We ran rVV10 on WMo3SSe7 [No. 156] (pressure: 3 GPa) and found that its lowest zone-center optical phonon frequency (negative if imaginary) is 21.76 cm⁻¹.
We ran RS-DDH on TiZr2S6 [No. 12] and found that its theoretical energy band gap is 1.1 eV.
When Cu2AgB [No. 160] is calculated with r2SCAN+SOC, the mean density of states in a window of roughly ±0.2 eV centred on E_F is 0.322 states/eV per atom.
We ran r²SCAN on Li2SnGeSe3S [No. 8] and found that its hole eff. mass (directional harmonic avg.) is 0.536 mₑ and its ω_max(Γ) of the simulation cell is 357.3 cm⁻¹.
We ran LDA on Mg2HgZnTe4 [No. 25] ((100) in-plane biaxial strain of +0.8%) and found that its atomic volume is 32 Å^3/atom.
When Ca2Rh3As [No. 166] ((0001) in-plane biaxial strain of +1%) is calculated with LDA, the mean density of states in a window of roughly ±0.2 eV centred on E_F is 0.544 states/eV per atom.
We ran HSE06 on Ag3CeBi2 [No. 164] and found that its mean density of states in a window of roughly ±0.2 eV centred on E_F is 0.020 states/eV per atom, its spin polarization ratio near the Fermi energy is -11.83 % and its largest local spin magnetic moment μ_spin is 1.014 Bohr magnetons.
When Sc3HfZr2Ru6 [No. 71] is calculated with PBEsol, the heat of formation is -0.6 eV/atom.
When MnHgS2 [No. 156] is calculated with HSE06, the atomic volume is 24 Å^3/atom.
We ran PBEsol+D3(BJ) on GaAl3AsSb3 [P3m1] (+1.2% uniaxial strain along [0001]) and found that its lowest zone-center optical phonon frequency (negative if imaginary) is 38.34 cm⁻¹.
We ran MACE-MPA-0 (machine-learned potential) on BaScSiF [No. 129] (+1.5% biaxial strain parallel to (100), zero out-of-plane strain) (remark: without LO-TO splitting) and found that its top zone-centre optical mode is 283 cm⁻¹.
We ran SevenNet-l3i5 (machine-learned potential) on MgFePt2 [No. 123] ((001) in-plane biaxial strain of -0.5%) (remark: doubtful: it relaxed to a cell whose proportions differ from the given one's by over 8%) and found that its lowest zone-center optical phonon frequency (negative if imaginary) is 68.72 cm⁻¹.
When Ni3Sb [No. 221] is calculated with SevenNet-0 (machine-learned potential), the lowest zone-center optical phonon frequency (negative if imaginary) is 106.8 cm⁻¹.
When Mg2HfTiAg8 [No. 71] is calculated with PET-OMAD-S (machine-learned potential), the atomic volume is 17 Å^3/atom.
We ran r²SCAN on LiZn2AlS4 [I-42m] and found that its ε_s is 8.
We ran mTASK on AlB2P3 [No. 156] (pressure: 7.5 GPa) and found that its mean density of states in a window of roughly ±0.4 eV centred on E_F is 0.079 states/eV per atom.